Computed values

Within r²SCAN, Gd2NF3 in Ibam, #72 is found to have a distance to the next valence band of its spin of 0.69 eV.
Within r²SCAN, NbSi in Pnma, #62 is found to have a nearest neighbours (Si–Si) of 2.41 Å and a nearest neighbours (Nb–Si) of 2.61 Å.
Within r²SCAN, Cu2TeS in P-4m2 (remark: metallic, and in good metals electrons carry most of the heat) is found to have an electronic thermal conductivity by Wiedemann Franz at 300 K of 34 W/(m K), a bulk over shear modulus of 3.95, a longitudinal sound speed of 4.21 km/s, a transverse sound speed of 1.83 km/s, a mean sound speed of 2.07 km/s, a Debye temperature of 224 K and a minimum lattice thermal conductivity of 0.58 W/(m K).
Within r²SCAN+rVV10, Ca2AgAuSb2 in Pm, #6 is found to have a states at the Fermi level per eV per atom of its element (Ca 3d) of 0.010, a states at the Fermi level per eV per atom of its element (Ag 4d) of 0.002, a states at the Fermi level per eV per atom of its element (Au 5d) of 0.002, a states at the Fermi level per eV per atom of its element (Sb 5s) of 0.00 and a states at the Fermi level per eV per atom of its element (Sb 5p) of 0.014.
ordered SrSn0.5Ge0.5Se2 in P2/m, #10 was studied in r²SCAN+rVV10, where its elastic constant (C11) equals 89.0 GPa, its elastic constant (C12) equals 25.5 GPa, its elastic constant (C13) equals 39.9 GPa, its elastic constant (C22) equals 88.3 GPa, its elastic constant (C23) equals 39.8 GPa and its elastic constant (C33) equals 82.0 GPa.
Within r²SCAN, Ni2Cu3Zn3 in P-62m, #189 is found to have a states at the Fermi level per eV per atom of its element (Ni 3d) of 0.42, a states at the Fermi level per eV per atom of its element (Cu 3d) of 0.084 and a states at the Fermi level per eV per atom of its element (Zn 3d) of 0.011.
Within r²SCAN+rVV10, RhTe2S6 in C2/m, #12 is found to have a computed band gap of 0.00 eV.
UCrC2 in Pnma, #62 was studied in r²SCAN, where its nearest neighbours (Cr–C) equals 2.05 Å and its nearest neighbours (U–C) equals 2.35 Å.
La2Cu3Zn2 in C2/m, #12 was studied in r²SCAN, where its interband ε2 (0.5 eV) equals 103, its interband ε2 (0.75 eV) equals 63, its interband ε2 (1 eV) equals 43, its interband ε2 (1.25 eV) equals 32, its interband ε2 (1.5 eV) equals 23 and its interband ε2 (2 eV) equals 15.
Within r²SCAN+U, Rb3MnO3 in P21/c is found to have an electron effective mass of 3.50 electron masses.
GdHgSbO in P4/nmm, #129 was studied in r²SCAN, where its magnetic moment equals 0.00 μB per atom.
ZrTiCSe in P63mc, #186 was studied in r²SCAN, where its mean Bader charge (Zr) equals 1.75 e, its mean Bader charge (Ti) equals 1.61 e, its mean Bader charge (C) equals -2.13 e and its mean Bader charge (Se) equals -1.24 e.